Simulation summary

formula	functional	remark	vacancy formation energy E$_{v}$^f (Nb) [eV]	E$_{f}$(Nb_i) [eV]
Nb self-diffusion along the Σ5 (210)[001] symmetric tilt grain boundary in bcc Nb	RPBE	the same calculation in r2SCAN missed its lab check	1.00	0.64